{"compound": "hexagonal ordered Ge₀.₅Si₀.₅C", "space_group": "P6̄m2", "system": "biaxially strained by +0.75% in the (0001) plane", "method": "LDA", "energy relative to the unstrained cell [meV/atom]": 3.360, "mean in-plane stress, positive in tension [GPa]": 5.040}
{"compound": "shandite-type Ni₃Pb₂Se₂", "system": "+1.5% (101̄0) biaxial strain, out-of-plane dimension fixed", "method": "MACE-MPA-0 (machine-learned potential)", "energy relative to the unstrained cell [meV/atom]": 2.997, "mean in-plane stress, positive in tension [GPa]": 1.592}
{"compound": "trigonal C2 Si1 Ti1", "space_group": "P3m1", "system": "biaxially strained by -2% in the (0001) plane", "method": "PET-OMat-S (machine-learned potential)", "energy relative to the unstrained cell [meV/atom]": 9.871, "mean in-plane stress, positive in tension [GPa]": -6.977}
{"compound": "orthorhombic STO", "space_group": "Amm2", "system": "+0.8% uniaxial strain parallel to [100]", "method": "PBEsol", "energy relative to the unstrained cell [meV/atom]": 0.578, "uniaxial stress, positive in tension [GPa]": 2.159}
{"compound": "3C-SiC", "space_group": "F-43m", "system": "+2% uniaxial strain along [001]", "method": "Tersoff (force field)", "energy relative to the unstrained cell [meV/atom]": 4.824, "uniaxial stress, positive in tension [GPa]": 7.688}
{"compound": "monoclinic Al4 Os1 Ru1", "space_group": "C2/m", "system": "[010], [100] shear strain component = +3.6%", "method": "PBEsol", "energy relative to the unstrained cell [meV/atom]": 10.05, "shear stress [GPa]": 6.496}
{"compound": "hexagonal sodium peroxide", "space_group": "P6̄2m", "system": "biaxially strained by -2.4% in the (112̄0) plane", "method": "PBE", "energy relative to the unstrained cell [meV/atom]": 5.618, "mean in-plane stress, positive in tension [GPa]": -2.797}
{"compound": "orthorhombic ordered Sn₀.₃₁₂₅Ge₀.₆₈₇₅", "space_group": "Pmm2", "system": "biaxially strained by -1.5% in the (010) plane", "method": "MACE-MPA-0 (machine-learned potential)", "energy relative to the unstrained cell [meV/atom]": 3.838, "mean in-plane stress, positive in tension [GPa]": -1.558}
{"compound": "monoclinic Ca2 O6 Pt1 Ti1", "space_group": "C2/m", "system": "+1% (010) biaxial strain, out-of-plane dimension fixed", "method": "MACE-MPA-0+D3(BJ) (machine-learned potential)", "energy relative to the unstrained cell [meV/atom]": 2.931, "mean in-plane stress, positive in tension [GPa]": 4.050}
{"compound": "orthorhombic ordered Mn₂In₀.₅Al₀.₅B₂", "space_group": "Cmmm", "system": "[001], [100] shear strain component = +0.75%", "method": "PET-OMat-S (machine-learned potential)", "energy relative to the unstrained cell [meV/atom]": 0.226, "shear stress [GPa]": 1.000}
{"compound": "WFeCu2Sb2", "space_group": "P4mm", "system": "+4.5% uniaxial strain along [110]", "method": "PET-OMat-S (machine-learned potential)", "energy relative to the unstrained cell [meV/atom]": 14.58, "uniaxial stress, positive in tension [GPa]": 5.992}
{"compound": "Al2PAs", "space_group": "P3m1", "system": "-2% uniaxial strain along [0001]", "method": "PBEsol", "energy relative to the unstrained cell [meV/atom]": 4.094, "uniaxial stress, positive in tension [GPa]": -2.915}
{"compound": "Zn5C2Te", "space_group": "P-62m", "system": "-3% biaxial strain in the (0001) plane", "method": "PBE", "energy relative to the unstrained cell [meV/atom]": 15.23, "mean in-plane stress, positive in tension [GPa]": -4.963}
{"compound": "Bi2 Ge1 Te4", "system": "sheet, under an in-plane biaxial strain of +6%", "method": "PBE", "energy relative to the unstrained cell [meV/atom]": 43.61, "mean in-plane stress, positive in tension [N/m]": 4.515}
{"compound": "L10 CuNi", "system": "+1% uniaxial strain parallel to [100]", "method": "PET-MAD-S 1.6 (machine-learned potential)", "energy relative to the unstrained cell [meV/atom]": 0.628, "uniaxial stress, positive in tension [GPa]": 1.840}
{"compound": "cubic Ca1 O4 Rh2", "space_group": "Fd3̄m", "system": "[001], [110] shear strain component = +3%", "method": "PBE", "energy relative to the unstrained cell [meV/atom]": 2.119, "shear stress [GPa]": 1.788}